Q: What does DFT-r2SCAN give for a scandium-for-silicon substitution adjacent to oxygen at an interstitial site (Sc_Si–O_i) in 4H-SiC (4H polytype, charge 0, Cs symmetry, atom: the defect's O, with 1 C, 1 Si and 1 Sc as neighbours)?
A: The on-site force constant along the stiffest axis (all other atoms fixed) is 54.1 eV/Å², the on-site force constant along the intermediate principal axis (all other atoms fixed) is 21.0 eV/Å² and the on-site force constant along the softest direction (all other atoms fixed) is 3.30 eV/Å².

Task: estimate the DFT-r2SCAN result for aluminum on a lattice site adjacent to arsenic on a lattice site (Al_Ge–As_Ge) in Ge (at the measured lattice, charge 0, C3v symmetry, atom: the defect's Al, with 3 Ge and 1 As as neighbours).
Answer: on-site force constant along the stiffest axis (all other atoms fixed) 11.5 eV/Å², on-site force constant along the intermediate principal axis (all other atoms fixed) 11.5 eV/Å² and on-site force constant along the softest direction (all other atoms fixed) 9.45 eV/Å²

Task: estimate the DFT-r2SCAN result for a silicon-for-aluminum substitution adjacent to an aluminum vacancy (Si_Al–V_Al) in AlN (charge 0, C1 symmetry, atom: the defect's Si, with 4 N as neighbours).
Answer: on-site force constant along the stiffest axis (all other atoms fixed) 40.7 eV/Å², on-site force constant along the intermediate principal axis (all other atoms fixed) 28.4 eV/Å² and on-site force constant along the softest direction (all other atoms fixed) 27.2 eV/Å²

Task: estimate the DFT-r2SCAN result for a boron-for-gallium substitution adjacent to a tin-for-gallium substitution (B_Ga–Sn_Ga) in GaAs (charge +1, Cs symmetry, atom: the defect's B, with 4 As as neighbours).
Answer: on-site force constant along the stiffest axis (all other atoms fixed) 9.56 eV/Å², on-site force constant along the intermediate principal axis (all other atoms fixed) 9.46 eV/Å² and on-site force constant along the softest direction (all other atoms fixed) 8.99 eV/Å²

Q: What does DFT-r2SCAN give for an aluminum-for-lanthanum substitution adjacent to hydrogen at an interstitial site (Al_La–H_i) in hexagonal La2O3 (space group P-3m1, no. 164) (charge -1, Cs symmetry, atom: the defect's H, with 6 La and 6 O as neighbours)?
A: The on-site force constant along the stiffest axis (all other atoms fixed) is 4.03 eV/Å², the on-site force constant along the intermediate principal axis (all other atoms fixed) is 2.96 eV/Å², the on-site force constant along the softest direction (all other atoms fixed) is 2.15 eV/Å² and the EZP(H) − EZP(D) in the harmonic approximation is 48 meV.

Q: What does DFT-r2SCAN give for a lanthanum-for-zirconium substitution adjacent to a nitrogen-for-oxygen substitution (La_Zr–N_O) in ordered Hf0.5Zr0.5O2 (space group Pc, no. 7) (polar orthorhombic phase, Hf and Zr in alternate (001) planes, charge 0, at a 3-fold site of O, C1 symmetry, atom: the defect's N, with 1 O, 2 Zr, 1 Hf and 1 La as neighbours)?
A: The on-site force constant along the stiffest axis (all other atoms fixed) is 23.1 eV/Å², the on-site force constant along the intermediate principal axis (all other atoms fixed) is 19.9 eV/Å² and the on-site force constant along the softest direction (all other atoms fixed) is 6.30 eV/Å².

Task: estimate the DFT-r2SCAN result for a nitrogen-for-oxygen substitution adjacent to a phosphorus-for-silicon substitution (N_O–P_Si) in hafnon (HfSiO4) (charge +1, Cs symmetry, atom: the defect's N, with 1 P, 2 Hf and 4 O as neighbours).
Answer: on-site force constant along the stiffest axis (all other atoms fixed) 43.7 eV/Å², on-site force constant along the intermediate principal axis (all other atoms fixed) 11.7 eV/Å² and on-site force constant along the softest direction (all other atoms fixed) 7.17 eV/Å²

Q: What does DFT-r2SCAN give for a lithium-for-magnesium substitution adjacent to hydrogen at an interstitial site (Li_Mg–H_i) in MgO (charge 0, Cs symmetry, atom: the defect's H, with 1 O, 1 Li and 1 Mg as neighbours)?
A: The on-site force constant along the stiffest axis (all other atoms fixed) is 42.8 eV/Å², the on-site force constant along the intermediate principal axis (all other atoms fixed) is 5.07 eV/Å², the on-site force constant along the softest direction (all other atoms fixed) is 1.04 eV/Å² and the EZP(H) − EZP(D) in the harmonic approximation is 89 meV.

Task: estimate the DFT-r2SCAN result for N on O's site next to interstitial H in rutile SnO2 (space group P42/mnm) (charge 0, Cs symmetry, atom: the defect's H, with 1 N as neighbours).
Answer: on-site force constant along the stiffest axis (all other atoms fixed) 39.5 eV/Å², on-site force constant along the intermediate principal axis (all other atoms fixed) 5.35 eV/Å², on-site force constant along the softest direction (all other atoms fixed) 3.16 eV/Å² and EZP(H) − EZP(D) in the harmonic approximation 95 meV

Q: What does DFT-r2SCAN give for a carbon-for-arsenic substitution adjacent to hydrogen at an interstitial site (C_As–H_i) in AlAs (charge -2, C2v symmetry, atom: the defect's C, with 4 Al as neighbours)?
A: The on-site force constant along the stiffest axis (all other atoms fixed) is 19.0 eV/Å², the on-site force constant along the intermediate principal axis (all other atoms fixed) is 17.0 eV/Å² and the on-site force constant along the softest direction (all other atoms fixed) is 10.8 eV/Å².

Task: estimate the DFT-r2SCAN result for an aluminum-for-gallium substitution adjacent to a nitrogen self-interstitial (Al_Ga–N_i) in GaN (charge 0, C1 symmetry, atom: the defect's Al, with 5 N as neighbours).
Answer: on-site force constant along the stiffest axis (all other atoms fixed) 25.9 eV/Å², on-site force constant along the intermediate principal axis (all other atoms fixed) 22.5 eV/Å² and on-site force constant along the softest direction (all other atoms fixed) 15.3 eV/Å²

Task: estimate the DFT-r2SCAN result for germanium on a lattice site adjacent to a carbon self-interstitial (Ge_C–C_i) in diamond (C) (charge -2, Cs symmetry, atom: the defect's C, with 3 C as neighbours) (remark: the defect has a further local mode, which wasn't calculated).
Answer: on-site force constant along the stiffest axis (all other atoms fixed) 102.8 eV/Å², on-site force constant along the intermediate principal axis (all other atoms fixed) 79.7 eV/Å² and on-site force constant along the softest direction (all other atoms fixed) 7.77 eV/Å²

Q: What does DFT-r2SCAN give for a carbon-for-oxygen substitution adjacent to a carbon-for-oxygen substitution (C_O–C_O) in monoclinic ZrO2 (space group P21/c, no. 14) (charge +1, at a 3-fold site of O, C1 symmetry, atom: one of the defect's two C, with 1 C and 3 Zr as neighbours)?
A: The on-site force constant along the stiffest axis (all other atoms fixed) is 61.8 eV/Å², the on-site force constant along the intermediate principal axis (all other atoms fixed) is 12.6 eV/Å² and the on-site force constant along the softest direction (all other atoms fixed) is 6.17 eV/Å².

Task: estimate the DFT-r2SCAN result for a silicon-for-hafnium substitution (Si_Hf) in polar orthorhombic HfO2 (space group Pca21, no. 29) (charge 0, C1 symmetry, atom: the defect's Si, with 6 O as neighbours).
Answer: on-site force constant along the stiffest axis (all other atoms fixed) 24.1 eV/Å², on-site force constant along the intermediate principal axis (all other atoms fixed) 20.2 eV/Å² and on-site force constant along the softest direction (all other atoms fixed) 16.3 eV/Å²

Task: estimate the DFT-r2SCAN result for a phosphorus self-interstitial (P_i) in InP (charge +1, Cs symmetry, atom: the defect's P, with 2 P and 1 In as neighbours).
Answer: on-site force constant along the stiffest axis (all other atoms fixed) 12.6 eV/Å², on-site force constant along the intermediate principal axis (all other atoms fixed) 11.7 eV/Å² and on-site force constant along the softest direction (all other atoms fixed) 7.62 eV/Å²

Q: What does DFT-r2SCAN give for a copper-for-zinc substitution adjacent to lithium at an interstitial site (Cu_Zn–Li_i) in ZnO (charge 0, Cs symmetry, atom: the defect's Li, with 4 O, 1 Cu and 3 Zn as neighbours)?
A: The on-site force constant along the stiffest axis (all other atoms fixed) is 8.88 eV/Å², the on-site force constant along the intermediate principal axis (all other atoms fixed) is 7.96 eV/Å² and the on-site force constant along the softest direction (all other atoms fixed) is 3.64 eV/Å².